Simulation summary

[r2SCAN+D3(BJ)] Hf2Ti4In3 in C2/m: ΔHf = -0.20 eV per atom
[r2SCAN+D4] CsHgBiF6 in P312, #149: ΔHf = -2.32 eV per atom
[optB88-vdW] Sc5SiSe4 in I4/m, #87 (remark: doubtful: it includes the strain energy of another functional's geometry): ΔHf = -1.58 eV per atom
[r2SCAN] FeSnPb2O6 in R3, #146 (remark: doubtful: it includes the strain energy of another functional's geometry): ΔHf = -1.44 eV per atom
[PBEsol] V3Ag2 in I4/mmm, #139: ΔHf = 0.13 eV per atom
[r2SCAN] scandium tantalate in P2/m, #10 (remark: doubtful: it includes the strain energy of another functional's geometry): ΔHf = -3.23 eV per atom
[LDA] Hf4C3 in R-3m, #166 (remark: doubtful: it includes the strain energy of another functional's geometry): ΔHf = -0.94 eV per atom
[PET-OMat-S (machine-learned potential)] Sc2IrCo in Fm-3m: ΔHf = -0.72 eV per atom